Calculated properties

r2SCAN gives GeSeS in C2 an enthalpy of formation of -0.3 eV per atom.

r2SCAN+rVV10 gives tetragonal Ag2CuTaSe4 in P-42m, no. 111 a net magnetic moment μ of 0.0 μB/atom.

PBEsol predicts that trigonal MgSi7C7 in P3m1, no. 156 has a density of 3.06 g/cm3 and a formation energy ΔE_cp relative to the most competing phases of 75 meV/atom.

r2SCAN+rVV10 gives Co2AlGe2 in P4/nmm a bulk modulus K of 152 GPa.

DD-r2SCANH with spin-orbit coupling gives rhombohedral Zn(OH)2·H2O in R3, no. 146 a calculated bandgap energy of 8.3 eV.

r2SCAN+U predicts that tetragonal ZrWO4 in I4_1/amd, no. 141 has a r2SCAN+U BTE phonon MFP at 50% thermal conductivity accumulation at 300 K of 30.1 nm and a relative weight of four-phonon processes in the scattering of heat-conducting phonons at 300 K (r2SCAN+U Boltzmann transport) of 3.6 %.

r2SCAN gives orthorhombic Cs2FeO4 (cesium ferrate(VI)) in Pnma, no. 62 a bulk modulus K of 26 GPa.

r2SCAN+rVV10 predicts that orthorhombic AuAlTe2 in Ibam, no. 72 has an enthalpy of formation of -0.3 eV per atom.

r2SCAN gives hexagonal Li2AlNbO4 in P6_3/mmc, no. 194 a volume of 9 Å^3/atom.

r2SCAN+rVV10 gives BaIn4Te7 in P4/mbm a bulk modulus K of 31 GPa.

r2SCAN predicts that rhombohedral MgVO3 in R3c, no. 161 has a maximum local magnetic moment of 0.77 μB, a J_s of 0.24 T and a min(E_non-FM) − E_FM of 23 meV per magnetic atom.

r2SCAN+rVV10 predicts that the orthorhombic InGaGeAs2 (110) surface in Imm2, no. 44 has a surface formation energy of 0.9 J/m².

r2SCAN+rVV10 gives monoclinic BAsSe3 in C2/m, no. 12 a net magnetic moment μ of 0.0 μB/atom.

PBEsol predicts that the tetragonal TiVTc4 (103) surface in P4/mmm, no. 123 has a work function Φ of 4.7 eV.

r2SCAN, for the best-conducting or the mean polarisation gives orthorhombic Li2CaB3 in Cmcm, no. 63 (remark: above a zero of ε1 at 5.46 eV that is too damped to count) an E_pl of the lowest plasmon mode (best-conducting or average polarization) of 7.70 eV.

r2SCAN predicts that the cubic Ba4ZnGa12Sn4P6 (110) surface in I-43m, no. 217 (remark: perhaps lowered by a distortion) has a surface formation energy of 0.7 J/m².

r2SCAN predicts that rhombohedral Li4Ti3S8 in R-3m, no. 166 (remark: without LO-TO splitting) has a maximum zone-center phonon frequency (no LO-TO splitting) of 387 cm-1.

r2SCAN gives the monoclinic Co6NiCuB4 (10-3) surface in Pm, no. 6 a surface formation energy of 2.7 J/m².

r2SCAN+rVV10 with the gap of HSE06, with independent particles predicts that rhombohedral Cd3Ge2Te3Se2 in R3m, no. 160 has a largest principal refractive index at 1550 nm of 4.00.

rev-vdW-DF2 gives PdO2 in Pnma a volume of 11 Å^3/atom.

r2SCAN predicts that rhombohedral CoAu2AlO4 in R-3m, no. 166 has a volume of 11 Å^3/atom.

r2SCAN+rVV10 gives monoclinic Ba2PbInO6 in C2/m, no. 12 (remark: the magnetic order is undecided) a net magnetic moment μ of 0.1 μB/atom.

r2SCAN, for one domain at 0 K gives wurtzite magnesium telluride an abs(d_33) of 6.3 pC/N.

r2SCAN gives trigonal Zr5Al2B8 in P-3m1, no. 164 (remark: the magnetic order is undecided) a maximum local magnetic moment of 0.07 μB, a J_s of 0.04 T and an absolute spin polarisation at the Fermi level of 11 %.